crystal; space group; system; method; result
SnSi4C5; P3m1; -; GFN1-xTB (tight binding); lowest optical phonon frequency at Γ (imaginary shown as negative) 88.08 cm-1
MnCo; Pm-3m; +1.5% biaxial strain in the (111) plane; SCAN; volume per atom 12 Å^3/atom
Sc2LuAlO6; P-6m2; uniaxial ε_[0001] = +3%, ε_⊥ = 0; DFT-PBEsol; "total energy per atom referenced to zero strain 7.693 meV atom⁻¹; uniaxial stress (tension positive) 7.216 GPa"
BiSb3Te6; -; two-dimensional crystal; HSE06@PBE; conduction band minimum below the vacuum level 4.2 eV